First-principles data

LDA+U gives tetragonal UAg3O4 in I4/mmm (remark: doubtful) a density of states N(E) averaged over approximately EF ± 0.2 eV of 0.079 states/eV per atom and a spin polarisation near the Fermi level of 1.22 %.
AM05 gives cubic InNi4Lu in F-43m a density of states N(E) averaged over approximately EF ± 0.2 eV of 0.763 states/eV per atom.
PBEsol predicts that RuPdP in P4/nmm (on the lattice of CoPdP) has a density of states N(E) averaged over approximately EF ± 0.2 eV of 0.728 states/eV per atom, a direction-averaged Drude plasma frequency of 4.886 eV, an ωp (basal plane) of 5.485 eV, an intraband plasma frequency ωp (E ∥ c) of 3.386 eV, a mean ρ0 × λ over crystal directions of 8.803 10⁻¹⁶ Ω m² and an in-plane ρλ product of 7.332 10⁻¹⁶ Ω m².
AM05 predicts that tetragonal ZrSc2Zn2 in I4/mmm has a density of states N(E) averaged over approximately EF ± 0.2 eV of 0.939 states/eV per atom.
PBEsol+SOC predicts that CrSi2-type tantalum digermanide has a density of states N(E) averaged over approximately EF ± 0.2 eV of 0.372 states/eV per atom.
r2SCAN+rVV10 gives tetragonal Al5NbTaTi in P4/mmm a density of states N(E) averaged over approximately EF ± 0.2 eV of 0.310 states/eV per atom.
r²SCAN predicts that Ca2CuAuO4 in P4/mmm has a density of states N(E) averaged over approximately EF ± 0.2 eV of 0.572 states/eV per atom.
HISS gives orthorhombic SnNi4Y in Cmmm a density of states N(E) averaged over approximately EF ± 0.2 eV of 0.460 states/eV per atom.
AM05 predicts that tetragonal ZnAgPt2 in P4/mmm (under an applied pressure of 6 GPa) has a density of states N(E) averaged over approximately EF ± 0.2 eV of 0.319 states/eV per atom.
LDA predicts that tetragonal SnCu2BeTe4 in I-42m has a density of states N(E) averaged over approximately EF ± 0.2 eV of 0.152 states/eV per atom.
rMS-RPBEl predicts that rhombohedral Ga5N3P2 in R3m has a density of states N(E) averaged over approximately EF ± 0.2 eV of 0.045 states/eV per atom.
PBEsol gives rhombohedral InAlPdBa in R3m (at the lattice parameters of BaPdZnIn) a density of states N(E) averaged over approximately EF ± 0.2 eV of 0.717 states/eV per atom and a mean carrier speed at the Fermi energy of 3.974 10⁵ m/s.
HSE06 gives orthorhombic SnPdAg2 in Amm2 (at the lattice parameters of Ag2InSn) a density of states N(E) averaged over approximately EF ± 0.2 eV of 0.260 states/eV per atom and a mean carrier speed at the Fermi energy of 7.449 10⁵ m/s.
PBEsol gives tetragonal WHf2Zr in P4/mmm (at the lattice parameters of ZrTi2W) a density of states N(E) averaged over approximately EF ± 0.2 eV of 1.304 states/eV per atom, a mean carrier speed at the Fermi energy of 4.362 10⁵ m/s, a direction-averaged Drude plasma frequency of 7.082 eV, an ωp (basal plane) of 7.631 eV, an intraband plasma frequency ωp (E ∥ c) of 5.832 eV and a mean ρ0 × λ over crystal directions of 5.051 10⁻¹⁶ Ω m².
rVV10 predicts that ZrTi2Se6 in R-3 (+4.5% biaxial strain in the (0001) plane, other dimensions held) has a density of states N(E) averaged over approximately EF ± 0.2 eV of 0.361 states/eV per atom, a strain energy Es of 34.80 meV per atom and a mean in-plane stress σ∥ (positive = tensile) of 4.869 GPa.
PBEsol predicts that rhombohedral AuMgSr2 in R3m has a density of states N(E) averaged over approximately EF ± 0.2 eV of 0.713 states/eV per atom, a mean carrier speed at the Fermi energy of 4.611 10⁵ m/s, a Hill shear modulus of 7.01 GPa, an E_Hill of 18.90 GPa, an elastic modulus C11 of 40.27 GPa and an elastic modulus C12 of 27.70 GPa.
HSEsol gives L12 Cu3Pd in Pm-3m a density of states N(E) averaged over approximately EF ± 0.2 eV of 0.285 states/eV per atom and a mean carrier speed at the Fermi energy of 9.030 10⁵ m/s.
r²SCAN gives trigonal In3P2As in P-3m1 (uniaxially strained by -0.5% along [0001]) a density of states N(E) averaged over approximately EF ± 0.2 eV of 0.449 states/eV per atom, a direction-averaged Drude plasma frequency of 5.857 eV, an ωp (basal plane) of 5.915 eV, an intraband plasma frequency ωp (E ∥ c) of 5.739 eV, a mean ρ0 × λ over crystal directions of 11.59 10⁻¹⁶ Ω m² and an in-plane ρλ product of 11.46 10⁻¹⁶ Ω m².
r²SCAN gives cubic CdCa3 in Pm-3m a density of states N(E) averaged over approximately EF ± 0.2 eV of 1.068 states/eV per atom.
HISS gives orthorhombic Mo2AsP in Pmc21 a density of states N(E) averaged over approximately EF ± 0.2 eV of 0.295 states/eV per atom.
PBEsol gives rhombohedral Mn4HgS2Te3 in R3m (remark: not the ground state) a density of states N(E) averaged over approximately EF ± 0.2 eV of 0.528 states/eV per atom, a spin polarisation near the Fermi level of -48.92 % and a maximum site-projected spin moment of 4.321 μ_B.
AM05 predicts that HfZrW4 in F-43m has a density of states N(E) averaged over approximately EF ± 0.2 eV of 0.430 states/eV per atom.
HISS+SOC predicts that rhombohedral IrB4 in R-3m (at the lattice parameters of NiB4) has a density of states N(E) averaged over approximately EF ± 0.2 eV of 0.265 states/eV per atom.
HSEsol+SOC predicts that orthorhombic CoTaSi in Cmcm has a density of states N(E) averaged over approximately EF ± 0.2 eV of 0.358 states/eV per atom.
PBEsol gives Mg4AuGa in I422 (on the lattice of Mg4CuGa) a density of states N(E) averaged over approximately EF ± 0.2 eV of 0.386 states/eV per atom.
PBEsol predicts that tetragonal Hg3MgO4 in I4/mmm has a density of states N(E) averaged over approximately EF ± 0.2 eV of 0.094 states/eV per atom.
r2SCAN+SOC gives antiperovskite tetramanganese nitride in Pm-3m a density of states N(E) averaged over approximately EF ± 0.2 eV of 0.857 states/eV per atom, a maximum site-projected spin moment of 3.893 μ_B and a maximum absolute m_orb over all atomic sites of 0.004 μ_B. As measured, it has an ordered moment of 3.8 μB (for Mn, 1a site).
LDA gives PtCo2Al in I-4m2 a density of states N(E) averaged over approximately EF ± 0.2 eV of 1.081 states/eV per atom, a mean carrier speed at the Fermi energy of 2.207 10⁵ m/s, a spin polarisation near the Fermi level of -53.18 % and a maximum site-projected spin moment of 1.418 μ_B.
r²SCAN gives tetragonal AlCu in P42/mmc (at the lattice parameters of AgAl) a density of states N(E) averaged over approximately EF ± 0.2 eV of 0.306 states/eV per atom.
r²SCAN gives hexagonal GaNi2Y in P63/mmc a density of states N(E) averaged over approximately EF ± 0.2 eV of 0.563 states/eV per atom.
optB88-vdW predicts that tetragonal Sr2Si3Al5 in P-4m2 (at the lattice parameters of Sr2Ga3Al5) (remark: doubtful) has a density of states N(E) averaged over approximately EF ± 0.2 eV of 0.385 states/eV per atom.
PBEsol predicts that In4NAs3 in R3m (-2.4% biaxial strain in the (0001) plane, other dimensions held) has a density of states N(E) averaged over approximately EF ± 0.2 eV of 0.108 states/eV per atom, a strain energy Es of 13.16 meV per atom and a mean in-plane stress σ∥ (positive = tensile) of -3.735 GPa.